First-principles data

* a-Ga₂O₃, O atom (neighbours Ga at 1.86 Å (which has 4 O), Ga at 1.87 Å (3 O), Ga at 1.95 Å (5 O); 2.95 Å from the defect) at an O vacancy (charge +1; the missing O was bonded to 3 Ga; nearest metals Ga at 1.7 Å, Ga at 2.5 Å, Ga at 2.6 Å, Ga at 3.6 Å and Ga at 3.6 Å): r2SCAN meta-GGA (remark: a learned potential made the glass; this form is never the stable one in HSE06) s-orbital spin population in the atom's PAW sphere 0.008 electrons, np↑ − np↓ within the atomic PAW sphere 0.042 electrons